Mo replacing Nb (12-fold site) in Be₂Nb₃ (P4/mbm) (1 in 18) was studied in HSE12, where its density of states N(E) averaged over approximately E_F ± 0.4 eV equals 0.633 states/eV per atom.
Within GGA-PBEsol, the (100) surface of HfNiGe2 (Pmn21) (3.9 Å film) is found to have a specific surface energy of 1.37 J m⁻².